Simulation summary

PBEsol+DMFT gives SnFe7 (I4/mmm) (-3% strain applied along the [001] axis) a largest screened d-shell local moment in the paramagnetic phase of 2.333 Bohr magnetons and a largest unscreened (instantaneous) d-shell local moment of 2.600 Bohr magnetons.
PBEsol+DMFT predicts that Mg2ZrVN4 (P2/m) has a largest screened d-shell local moment in the paramagnetic phase of 0.548 Bohr magnetons, a largest unscreened (instantaneous) d-shell local moment of 1.684 Bohr magnetons and a m*/m_band of 1.567.
PBEsol+DMFT predicts that ZrMoSi (Pnma) has a largest screened d-shell local moment in the paramagnetic phase of 0.093 Bohr magnetons, a largest unscreened (instantaneous) d-shell local moment of 1.734 Bohr magnetons and a m*/m_band of 1.061.
PBEsol+DMFT gives Pd2Co5 (C2/m) a largest screened d-shell local moment in the paramagnetic phase of 1.297 Bohr magnetons, a largest unscreened (instantaneous) d-shell local moment of 1.776 Bohr magnetons and a m*/m_band of 3.593.
PBEsol+DMFT gives VPSe (Immm) a largest screened d-shell local moment in the paramagnetic phase of 0.333 Bohr magnetons, a largest unscreened (instantaneous) d-shell local moment of 1.835 Bohr magnetons and a m*/m_band of 1.296.
PBEsol+DMFT gives MnZrSb (P4/nmm) a largest screened d-shell local moment in the paramagnetic phase of 0.495 Bohr magnetons, a largest unscreened (instantaneous) d-shell local moment of 2.031 Bohr magnetons and a m*/m_band of 1.471.
PBEsol+DMFT gives VSrAsO6 (P312) a largest screened d-shell local moment in the paramagnetic phase of 0.000 Bohr magnetons and a largest unscreened (instantaneous) d-shell local moment of 1.427 Bohr magnetons.
PBEsol+DMFT predicts that Ag2Mn2AsS6 (C2) (remark: doubtful: the cells may differ in a second way, such as a distortion that only some of them made, so their differences needn't come from the stated change) has a largest screened d-shell local moment in the paramagnetic phase of 2.997 Bohr magnetons and a largest unscreened (instantaneous) d-shell local moment of 3.275 Bohr magnetons.
PBEsol+DMFT predicts that nickel germanate (Fd-3m) (at a pressure of 7.5 GPa) has a largest screened d-shell local moment in the paramagnetic phase of 1.865 Bohr magnetons and a largest unscreened (instantaneous) d-shell local moment of 1.901 Bohr magnetons.
PBEsol+DMFT predicts that Cr3Si (Pm-3n) has a largest screened d-shell local moment in the paramagnetic phase of 0.135 Bohr magnetons, a largest unscreened (instantaneous) d-shell local moment of 1.917 Bohr magnetons and a m*/m_band of 1.243.
PBEsol+DMFT predicts that Al3Co4Nb (I4/mmm) (biaxial ε∥ = -1%, (001) plane) has a largest screened d-shell local moment in the paramagnetic phase of 0.335 Bohr magnetons, a largest unscreened (instantaneous) d-shell local moment of 1.700 Bohr magnetons and a m*/m_band of 1.644.
PBEsol+DMFT gives GaAlZnCu4Mn (P4/mmm) (constrained to the MnCu4ZnInGa lattice) a largest screened d-shell local moment in the paramagnetic phase of 3.383 Bohr magnetons and a largest unscreened (instantaneous) d-shell local moment of 3.548 Bohr magnetons.
PBEsol+DMFT predicts that VLuPO (Pmma) ((100) in-plane biaxial strain of +2%, no out-of-plane cell relaxation) has a largest screened d-shell local moment in the paramagnetic phase of 2.837 Bohr magnetons and a largest unscreened (instantaneous) d-shell local moment of 3.009 Bohr magnetons.
PBEsol+DMFT predicts that Cr2Cu2Sr2TeS5 (Pm) (constrained to the Ba2Cu2Cr2TeS5 lattice) has a largest screened d-shell local moment in the paramagnetic phase of 3.260 Bohr magnetons and a largest unscreened (instantaneous) d-shell local moment of 3.454 Bohr magnetons.
PBEsol+DMFT gives FeKO3 (Pm-3m) (constrained to the KOsO3 lattice) a largest screened d-shell local moment in the paramagnetic phase of 3.084 Bohr magnetons and a largest unscreened (instantaneous) d-shell local moment of 3.341 Bohr magnetons.
PBEsol+DMFT gives Fe2NiSe4 (C2/m) a largest screened d-shell local moment in the paramagnetic phase of 2.004 Bohr magnetons and a largest unscreened (instantaneous) d-shell local moment of 2.502 Bohr magnetons.
PBEsol+DMFT predicts that AlW5Ti6 (Immm) (+1.5% strain applied along the [100] axis) has a largest screened d-shell local moment in the paramagnetic phase of 0.112 Bohr magnetons, a largest unscreened (instantaneous) d-shell local moment of 1.601 Bohr magnetons and a m*/m_band of 1.069.
PBEsol+DMFT predicts that Ni2CoMg5O8 (P4/mmm) (remark: not the ground state) has a largest screened d-shell local moment in the paramagnetic phase of 2.858 Bohr magnetons and a largest unscreened (instantaneous) d-shell local moment of 2.882 Bohr magnetons.
PBEsol+DMFT gives PtCo3Pd3Mn (P4mm) a largest screened d-shell local moment in the paramagnetic phase of 3.831 Bohr magnetons and a largest unscreened (instantaneous) d-shell local moment of 3.951 Bohr magnetons.
PBEsol+DMFT gives Mn2CoFe3 (C2/m) (biaxial ε∥ = -1.6%, (001) plane) a largest screened d-shell local moment in the paramagnetic phase of 0.797 Bohr magnetons, a largest unscreened (instantaneous) d-shell local moment of 2.203 Bohr magnetons and a m*/m_band of 1.890.
PBEsol+DMFT predicts that Hf2VS6 (R-3) (at 2 GPa) has a largest screened d-shell local moment in the paramagnetic phase of 1.040 Bohr magnetons, a largest unscreened (instantaneous) d-shell local moment of 1.916 Bohr magnetons and a m*/m_band of 1.927.
PBEsol+DMFT gives GaPd3 (Pm-3m) a largest screened d-shell local moment in the paramagnetic phase of 0.051 Bohr magnetons, a largest unscreened (instantaneous) d-shell local moment of 0.721 Bohr magnetons and a m*/m_band of 1.087.
PBEsol+DMFT predicts that SnCuRuSc (F-43m) has a largest screened d-shell local moment in the paramagnetic phase of 0.174 Bohr magnetons, a largest unscreened (instantaneous) d-shell local moment of 1.441 Bohr magnetons and a m*/m_band of 1.126.
PBEsol+DMFT gives Co2B (Fddd) a largest screened d-shell local moment in the paramagnetic phase of 0.464 Bohr magnetons, a largest unscreened (instantaneous) d-shell local moment of 1.498 Bohr magnetons and a m*/m_band of 1.780.
PBEsol+DMFT gives C11H15CuCl2N2O2 (P1) a largest screened d-shell local moment in the paramagnetic phase of 0.042 Bohr magnetons and a largest unscreened (instantaneous) d-shell local moment of 0.741 Bohr magnetons.
PBEsol+DMFT predicts that molybdenum tetrachloride (C2/m) has a largest screened d-shell local moment in the paramagnetic phase of 0.655 Bohr magnetons, a largest unscreened (instantaneous) d-shell local moment of 1.775 Bohr magnetons and a m*/m_band of 1.494.
PBEsol+DMFT predicts that VSeS (R-3m) has a largest screened d-shell local moment in the paramagnetic phase of 0.476 Bohr magnetons, a largest unscreened (instantaneous) d-shell local moment of 1.901 Bohr magnetons and a m*/m_band of 1.454.
PBEsol+DMFT predicts that MnScCsCl6 (P312) (constrained to the CsScMnBr6 lattice) has a largest screened d-shell local moment in the paramagnetic phase of 4.898 Bohr magnetons and a largest unscreened (instantaneous) d-shell local moment of 4.908 Bohr magnetons.
PBEsol+DMFT gives TiSnSe (P4/nmm) a largest screened d-shell local moment in the paramagnetic phase of 0.198 Bohr magnetons, a largest unscreened (instantaneous) d-shell local moment of 1.610 Bohr magnetons and a m*/m_band of 1.250.
PBEsol+DMFT predicts that GaFe6Ta (P4/mmm) (-1.5% strain applied along the [001] axis) has a largest screened d-shell local moment in the paramagnetic phase of 1.631 Bohr magnetons and a largest unscreened (instantaneous) d-shell local moment of 2.219 Bohr magnetons.
PBEsol+DMFT gives TiFe4Ir (F-43m) (-2.4% uniaxial strain along [001]) a largest screened d-shell local moment in the paramagnetic phase of 1.086 Bohr magnetons, a largest unscreened (instantaneous) d-shell local moment of 2.038 Bohr magnetons and a m*/m_band of 2.474.
PBEsol+DMFT gives VZr3S3Se5 (P3m1) a largest screened d-shell local moment in the paramagnetic phase of 0.802 Bohr magnetons, a largest unscreened (instantaneous) d-shell local moment of 1.953 Bohr magnetons and a m*/m_band of 1.712.